Computed values

formula, case, functional, remark, result
gaseous SO2F2, name: sulfuryl fluoride, r2SCAN-D4//ωB97X-D3(BJ), not checked against measurements, vertical ionization energy 13.03 eV; adiabatic ionization energy 12.54 eV; anion vertical detachment energy 4.06 eV
gaseous SbClBr2, name: dibromochloroantimony, CCSD(T)//ωB97X-D3(BJ), not checked against measurements, vertical ionization energy 10.11 eV; adiabatic ionization energy 10.02 eV; vertical electron affinity 0.55 eV; adiabatic electron affinity 1.97 eV; anion vertical detachment energy 3.63 eV
gaseous RhBr3, name: rhodium tribromide, ωB97M-V//ωB97X-D3(BJ), not checked against measurements; a ground state's spin is unsure, vertical ionization energy 9.64 eV; vertical electron affinity 3.10 eV; adiabatic electron affinity 4.20 eV
gaseous BH2(CF3), name: (trifluoromethyl)borane, PBE0-D3(BJ)//ωB97X-D3(BJ), -, vertical ionization energy 12.70 eV; adiabatic ionization energy 11.39 eV
gaseous AlF3(SMe2), name: (dimethyl sulfide)trifluoroaluminium, B2GP-PLYP-D3(BJ)//ωB97X-D3(BJ), not checked against measurements, vertical ionization energy 11.08 eV; adiabatic ionization energy (the cation is in loosely held pieces) 9.52 eV; adiabatic electron affinity (the anion is in loosely held pieces) 0.90 eV; anion vertical detachment energy (the anion is in loosely held pieces) 4.57 eV
gaseous WCl4(NH2), name: amidotetrachlorotungsten, ωB97M-V//ωB97X-D3(BJ), not checked against measurements, vertical ionization energy 8.73 eV; adiabatic ionization energy 8.53 eV; vertical electron affinity 2.85 eV; adiabatic electron affinity 3.13 eV; anion vertical detachment energy 3.36 eV
gaseous HfCl3Br, name: bromotrichlorohafnium, B2GP-PLYP-D3(BJ)//ωB97X-D3(BJ), not checked against measurements, vertical ionization energy 11.28 eV; adiabatic ionization energy 10.90 eV; vertical electron affinity 0.49 eV; adiabatic electron affinity 1.11 eV; anion vertical detachment energy 2.20 eV
gaseous AsHMe2, name: dimethylarsine, ωB97M-V//ωB97X-D3(BJ), -, vertical ionization energy 9.03 eV; adiabatic ionization energy 8.39 eV
gaseous MoCl3I, name: trichloroiodomolybdenum, ωB97M-V//ωB97X-D3(BJ), "not checked against measurements; unsure, as CCSD(T) disagrees", vertical ionization energy 8.79 eV
gaseous Si(O)H(OH), name: hydrido(hydroxo)oxosilicon, CCSD(T)//ωB97X-D3(BJ), not checked against measurements, vertical ionization energy 11.12 eV; adiabatic ionization energy 10.59 eV; adiabatic electron affinity 0.52 eV; anion vertical detachment energy 1.55 eV
gaseous W(CO)4(N2), name: tetracarbonyl(dinitrogen)tungsten, ωB97M-V//ωB97X-D3(BJ), not checked against measurements; far from the other functionals, vertical ionization energy 7.86 eV; adiabatic ionization energy 7.70 eV
gaseous Mo(NtBu)F, name: (tert-butylimido)fluoromolybdenum, B2GP-PLYP-D3(BJ)//ωB97X-D3(BJ), not checked against measurements; spin-contaminated, vertical ionization energy 8.00 eV; adiabatic ionization energy 7.51 eV; vertical electron affinity 1.07 eV; adiabatic electron affinity 1.17 eV; anion vertical detachment energy 1.21 eV